Calculated properties

## O vacancy with one H inside, in amorphous InSnO (cation ratio In:Sn = 5:1), charge state -1, H bonded to two In atoms (1.80 and 2.19 Å), closest O 2.48 Å away from H
r2SCAN results
remark: a learned potential made the glass; this method's wavenumbers just missed their lab check
ω_max of H (harmonic): 1576 cm⁻¹
net Bader charge of H: -0.50 e

## diffusion of the Si self-interstitial along the (211) twin boundary in C11b WSi2
RPBE results
remark: not checked against measurements
defect formation energy at the boundary minus that of the same defect in bulk WSi₂: -3.81 eV

## free-standing (1̄11) slab of monoclinic (P21/c) Hf₀.₅Zr₀.₅O₂ with 6 cation layers, alternating Hf and Zr planes, bare slab, 2 Lu replacing Hf plus 1 O vacancy per 44 Å² in-plane cell, dopants one cation layer below the surface
r²SCAN+rVV10 results
remark: not checked against measurements; includes a move of the O vacancy to the surface
mean doping-induced bond-vector change in cation layer 1 from the dopant-side face: 0.82 Å
mean doping-induced bond-vector change in cation layer 2 from the dopant-side face: 0.37 Å
mean doping-induced bond-vector change in cation layer 3 from the dopant-side face: 0.17 Å
mean doping-induced bond-vector change in cation layer 4 from the dopant-side face: 0.09 Å
mean doping-induced bond-vector change in cation layer 5 from the dopant-side face: 0.05 Å
mean doping-induced bond-vector change in cation layer 6 from the dopant-side face: 0.03 Å

## alpha-Ge, Bi–Si defect pair (Bi_Ge–Si_Ge), at the measured lattice, charge +1, atom: Bi with 1 Si at 2.64 Å and 3 Ge at 2.69 Å, part of the defect
r2SCAN results
ground-state Bader charge of Bi: -0.02 e

## α-quartz SiO₂(101̄0) bearing 7.6 vicinal Si-OH per nm², surface O atom (bonded to H and Si, and to Al of the adsorbate; donating an H bond to O; level with the adsorbate-free surface's top heavy atom) beside the adsorbed product of the step O-H* + AlMe3 → O-AlMe2* + CH4, θ = 0.76 nm⁻²
r²SCAN ΔSCF on r²SCAN+rVV10 geometries results
remark: its lab check passed, but had no case like this; the product may have lower forms
EB(O 1s) (adsorbate-free surface E_vac = 0, calibrated to one experimental line): 539.26 eV
ΔBE(O 1s) vs. the substrate peak: 1.14 eV
ΔBE_initial(O 1s) vs. substrate peak: 0.94 eV
final-state contribution to the O 1s core-level shift relative to the substrate peak: 0.20 eV

## ordered Ga₀.₇₅Al₀.₂₅P [P4̄3m, No. 215], Ag interstitial (Agᵢ), alloy with an ordered atomic arrangement
r2SCAN results
Bader charge on Ag for defect charge state q = +1: 0.11 e
Bader charge on Ag for defect charge state q = -1: 0.08 e

## Si dangling bond (backed by three O) with added S near the interface of SiO2 on Si0.75Ge0.25(001) strained to Si, within non-crystalline SiO₂, 3.6 Å from interface no. 2
r2SCAN results
remark: one site in one model; the site was built around H, so may be tight; a lower structure may be missing; not checked against measurements
Eb(S) at constant q = 0 (vs. free S atom, Eb > 0 means bound): 3.99 eV
energy cost of removing the bound S as a free atom with the Fermi energy at the valence band edge Ev of Si₀.₇₅Ge₀.₂₅: 4.17 eV
BE w.r.t. free S atom (positive = bound, midgap EF in Si₀.₇₅Ge₀.₂₅): 4.46 eV
E_bind(S) (isolated-atom reference, exothermic positive, EF = E_CBM of Si₀.₇₅Ge₀.₂₅): 4.74 eV

## breakup of the free Sb(NCO)₃⁻ ion into separated Sb(NCO)₂ and NCO⁻ fragments
ωB97M-V//ωB97X-D3(BJ) results
remark: not checked against measurements
dissociation energy (T = 0 K): 1.76 eV

## bixbyite In2O3 [Ia-3], Cr on In's site, charge +2, spin 1/2, on the In site with 6 O at a mean 2.19 Å, about C2 symmetry, nucleus: In with 6 O at 2.12 to 2.32 Å, 3.35 Å from the atom with the most spin, mean of 2 alike
r²SCAN on HSE06 geometries results
remark: the isotropic part lacks core polarization
Fermi contact hyperfine parameter a of ¹¹⁵In: 82.8 MHz
b(¹¹⁵In) (A∥ = a + 2b): 3.22 MHz

## H₃PO₄-assisted hydrolysis of the Si–N bond in the silicon nitride cluster model Si(NH₂)₃-N(SiH₃)₂ in aqueous solution, associative pathway, 3 additional explicit waters, etchant concentration 1 mol/L
PBE0-D3(BJ)/SMD//B3LYP-D4 results
remark: this method missed its lab check
ΔG (separated reactants → TS4, Si–O bond forms, T = 25 °C): -12.5 kJ mol⁻¹
relative Gibbs energy of intermediate 4 (adduct, 25 °C, separated reactants taken as zero): -48.1 kJ mol⁻¹
G_rel of the 5th intermediate (adduct, T = 25 °C, referenced to separated reactants): -81.0 kJ mol⁻¹
free energy of the sixth TS referenced to infinitely separated reactants (H transfer) at 25 °C: -48.6 kJ mol⁻¹
free energy of the sixth intermediate, an adduct, with respect to the isolated reactants at 25 °C: -51.2 kJ mol⁻¹
relative free energy of TS7 with respect to the isolated reactants (Si-N bond scission, at 25 °C): -19.4 kJ mol⁻¹

## hydroxylated monoclinic ZrO2(-111), with 4.5 bridging OH per nm², band of the bend of OH bonded to Hf and two Zr (the lower in wavenumber of 2 such; one mode per cell) at the reacting site after the step O-H* + O-HfCl3* → (O)2HfCl2* + HCl (earlier: HfCl4 binds at O-H and loses Cl as HCl), 1.3 nm² cell
PBEsol results
remark: not checked against measurements; the product may have lower forms
IR intensity per cell with the field normal to the surface: 12 km/mol

## InGaZnO₄ (amorphous, surface OH: 6.9 nm⁻²), band of the Ga-O stretch of OH bonded to Ga (the lower in wavenumber of 2 such; one mode per cell) at the reacting site before the step O-H* + SiMe3(NMe2) → O-SiMe3* + HNMe2, lateral cell size 1.2 nm²
rev-vdW-DF2 results
remark: one small patch, and a learned potential made the glass
average length of the bonds undergoing the stretching vibration: 1.840 Å

## a-GaZnO (Ga:Zn = 1:2), Zn atom (bonded to 5 O; to 4 O without the defect; 2.71 Å from the defect) at interstitial H (charge +1; as a hydroxyl; nearest metals Ga at 2.4 Å, Zn at 2.5 Å, Zn at 2.5 Å, Zn at 2.7 Å and Zn at 2.7 Å)
r2SCAN results
remark: such values missed their lab check; a learned potential made the glass; includes a lasting rearrangement of the glass; the sign means little, as η is near 1
electric quadrupole interaction constant C_Q(⁶⁷Zn): -11.9 MHz
asymmetry ηQ of the quadrupole coupling tensor: 0.98

## CH3C(O)CHC(CH2)O adsorbed on Si-terminated IrSi(011) (axes b < a < c) precovered with 15.3 Si per nm², 1.57 nm² cell
r²SCAN+rVV10//rev-vdW-DF2 results
remark: the same calculation in rev-vdW-DF2 missed its lab check on clean surfaces; the surface itself rearranges; an adsorbed state may be short-lived; the layer is metastable
formation energy relative to CH₄(g), H₂O(g) and H₂(g): 4.01 eV
weakening of adsorption relative to the clean surface (positive if weaker): 0.27 eV

## Si(111), with one F on each top Si atom, etch step (*Si)SiF3 + Br(g) → *Si• + SiBrF3(g) (Br• breaking the last Si-Si back bond; once the site has reacted with 2 F2), 1.15 nm² cell
HSE06-D3(BJ)//r²SCAN+rVV10 results
remark: this method missed its lab check on barriers; an adsorbed atom starts beneath the surface; its electronic state is in doubt; semilocal DFT tends to lower or remove radicals' barriers
activation energy from the adsorbed state: 0.51 eV
energy barrier of the back reaction from the adsorbed products: 2.93 eV

## a-InGaZnO (In:Ga:Zn = 3:2:1), O atom (neighbours Zn at 1.97 Å (which has 4 O), Ga at 2.03 Å (5 O), In at 2.06 Å (4 O), In at 2.30 Å (6 O); 2.88 Å from the defect) at an O vacancy with one H 2.3 Å away (charge -1; as H on metal; the missing O was bonded to 2 In and 2 Ga; the metals nearest to the vacant site are In at 1.8 Å, Ga at 2.2 Å, In at 2.4 Å, Ga at 2.4 Å and In at 2.8 Å)
HSE06 on r²SCAN geometries results
remark: such values missed their lab check; a learned potential made the glass; metals trap two of the electrons, and in HSE06 such forms are almost never as stable as charge +1
¹⁷O quadrupole coupling C_Q (eQV_zz/h): -3.11 MHz
asymmetry ηQ of the quadrupole coupling tensor: 0.68

## a-InGaZnO (In:Ga:Zn = 1:3:6), O atom (bonded to 4 Zn; to 5 Zn without the defect; 2.79 Å from the defect) at an O vacancy (charge +2; the missing O was bonded to 1 Ga and 3 Zn; nearest metals Zn at 2.0 Å, Zn at 2.1 Å, Zn at 2.1 Å, Ga at 2.5 Å and Zn at 3.2 Å)
HSE06 on r²SCAN geometries results
remark: such values missed their lab check; a learned potential made the glass
¹⁷O quadrupole coupling C_Q (eQV_zz/h): 3.37 MHz

## the reaction Ir(acac)(CO)2* + O* → Ir(CO)2* + CH3C(O)2CHC(CH3)O* on Ir(100), acac: acetylacetonate
r²SCAN+rVV10//rev-vdW-DF2 results
remark: this method puts whole depositions too far uphill
surface reaction energy ΔE, each adsorbate in its own cell: -0.33 eV

## amorphous HfO₂ layer between (001)-oriented TiN electrodes, Hf atom (bonded to 6 O at 1.95 to 2.50 Å and 1 N at 2.31 Å; bonded to the added O; 2.4 Å into the amorphous HfO2 from the electrode's outer plane) at interstitial O (1.9 Å into the amorphous HfO2 from the electrode's outer plane) in a stack
r²SCAN ΔSCF results
remark: atoms' shifts narrowly missed their lab check; one small model of the interface; the stack has a lower, rebuilt form; includes a wider rearrangement of the stack; atoms move off their sites; a final state screened by an electron from the metal, up to 1 eV under the poorly screened one; the oxide's binding energies are probably too high
Hf 4f chemical shift with respect to HfF₄ vapour (solid's binding energy from the Fermi level, vapour's from the vacuum level): -8.32 eV

## Ag(111) (clean surface), ordered monolayer of the alcohol C10H5F17O (R-OH → RO* + ½ H2, R = 1H,1H,2H,2H-perfluorodecyl), grafting density 2.78 molecules/nm², 1 per simulation cell
r²SCAN+rVV10 on rev-vdW-DF2 geometries results
remark: not checked against measurements
average reaction energy per adsorbate (uncoated surface and gas as reference, negative = favourable): -0.80 eV
bare-substrate work function: 4.53 eV

## a-InGaZnO (In:Ga:Zn = 2:3:1), H atom (of a hydroxyl; nearest O at 1.008 and 1.54 Å; its O has Ga at 2.03 Å (which has 6 O), Zn at 2.12 Å (5 O), In at 2.20 Å (6 O)) at interstitial H (charge -1; as a hydroxyl; nearest metals Zn at 2.3 Å, Zn at 2.4 Å, In at 2.6 Å, Ga at 2.6 Å and Ga at 2.7 Å)
r2SCAN results
remark: such values missed their lab check, which had only other elements; a learned potential made the glass; metals trap two of the electrons, and in HSE06 such forms are almost never as stable as charge +1; includes a lasting rearrangement of the glass
²H quadrupolar coupling constant (C_Q): 0.169 MHz
asymmetry ηQ of the quadrupole coupling tensor: 0.07

## the aqueous cleavage of the Si-N bond of SiF3-N(SiH3)2 (a cluster model of silicon nitride) by water, no further explicit waters, etchant at 1 mol/L, associative path
PBE0-D3(BJ)/SMD//B3LYP-D4 results
remark: this method missed its lab check
Gibbs free energy of the reactant complex relative to the separated reactants at 25 °C: 21.4 kJ mol⁻¹
Gibbs free energy of the first transition state (Si-O bond formation) relative to the separated reactants at 25 °C: 29.2 kJ mol⁻¹
Gibbs free energy of the first intermediate (adduct) relative to the separated reactants at 25 °C: 27.9 kJ mol⁻¹
ΔG of TS2 vs. separated reactants (H transfer, 25 °C): 109.0 kJ mol⁻¹
ΔG(separated reactants → adduct Int2) at 25 °C: 5.0 kJ mol⁻¹
Gibbs energy ΔG of the Si–N bond-breaking transition state TS3 at 25 °C referenced to infinitely separated reactants: 11.9 kJ mol⁻¹

## α-SnO [P4/nmm, No. 129], missing O atom (v_O), μ_tot(q = +1) = 1 μB, μ_tot(q = 0) = 0 μB
HISS results
remark: one charge is never the lowest (negative U); such values missed their lab check
Franck–Condon shift dFC in charge state +1, from the geometry of charge state 0: 0.47 eV
Huang–Rhys factor for lattice relaxation after the charge-state change 0 → +1, evaluated in charge state +1: 22
energy of the effective phonon mode at charge +1, 1D configuration coordinate for the +1/0 transition: 17 meV
Franck–Condon shift dFC in charge state 0, from the geometry of charge state +1: 0.52 eV
Huang–Rhys factor for lattice relaxation after the charge-state change +1 → 0, evaluated in charge state 0: 23
energy of the effective phonon mode at charge 0, 1D configuration coordinate for the +1/0 transition: 18 meV

## CoSi₂(111) without adsorbates, its outer trilayer consisting of one Co plane between two Si planes, C atom (in a molecule with no bond to the surface; bonded to 3 H and C; one of 3 alike) of intact adsorbed GaEt3, θ = 0.91 nm⁻²
RPBE ΔSCF on r²SCAN+rVV10 geometries results
remark: its lab check passed, but had no case like this; at best metastable, as a reacted form is lower
C 1s binding energy (referenced to the Fermi level, calibrated to one measured line): 283.52 eV